Within rev-vdW-DF2, Ge2 Nb3 Si1 W3 (P-62m, #189) is found to have a mean density of states in a window of roughly ±0.2 eV centred on EF of 0.384 states/eV per atom.
Within PBEsol, FeCu4S4 (I-42m) (+1% uniaxial strain along [001]) is found to have a mean density of states in a window of roughly ±0.2 eV centred on EF of 0.344 states/eV per atom, a near-EF spin polarization of 87.48 %, a largest local magnetic moment (spin contribution) of 2.903 μB, a strain energy per atom of 0.372 meV atom⁻¹ and an applied uniaxial stress (σ > 0 for tension) of 0.696 GPa.
Within r2SCAN+SOC, Nb1 Sb2 Sn2 Zr1 (P4mm, #99) (on the lattice of ZrNbGe2Sb2) is found to have a mean density of states in a window of roughly ±0.2 eV centred on EF of 0.268 states/eV per atom.
Hf1 Se2 (R-3m, #166) (on the lattice of TiSe2) was studied in r2SCAN+rVV10, where its mean density of states in a window of roughly ±0.2 eV centred on EF equals 0.109 states/eV per atom.
VPd2 (Immm) (-2.4% uniaxial strain along [001], other dimensions held) was studied in LDA, where its mean density of states in a window of roughly ±0.2 eV centred on EF equals 0.840 states/eV per atom and its mean Fermi velocity ⟨vF⟩ equals 3.953 10⁵ m/s.
Y3C2 (R-3m) was studied in r2SCAN+D3(BJ), where its mean density of states in a window of roughly ±0.2 eV centred on EF equals 0.272 states/eV per atom.
Within LDA (VWN), Ni3Ga (Pm-3m) is found to have a mean density of states in a window of roughly ±0.2 eV centred on EF of 1.157 states/eV per atom, a mean Fermi velocity ⟨vF⟩ of 2.098 10⁵ m/s, a near-EF spin polarization of -19.08 % and a largest local magnetic moment (spin contribution) of 0.170 μB.
Ni1 Rh1 Sr1 (Imma, #74) (on the lattice of CaRhNi) was studied in HISS, where its mean density of states in a window of roughly ±0.2 eV centred on EF equals 0.416 states/eV per atom.